Simulation summary

Formula, Space group, System, Theory, Remark, Result
diamond-cubic Ge, Fd-3m, "Cu on Ge's site, at the measured lattice, charge -2, spin 1/2, about Cs symmetry, nucleus: Ge with 4 Ge at 2.45 Å, 4.09 Å from the atom with the most spin, mean of 3 alike", HSE06, probably depends on the cell's size; sensitive to the k-mesh, net spin on the atom (in its Voronoi cell) 0.019 electrons; net s spin on the atom (in its PAW sphere) 0.002 electrons; net p spin on the atom (in its PAW sphere) 0.011 electrons
alpha-aluminum oxide, R-3c, "Cr-for-Al substitution, charge -1, spin 2, about C1 symmetry, nucleus: Cr with 6 O at 1.97 to 2.20 Å, part of the defect and with the most spin", DD-PBE0 on HSE06 geometries, -, net spin on the atom (in its Voronoi cell) 3.650 electrons